Computed values

* orthorhombic Al4InN5 (space group Imm2): PET-OMat-S (machine-learned potential) θ_D^el 730.5 K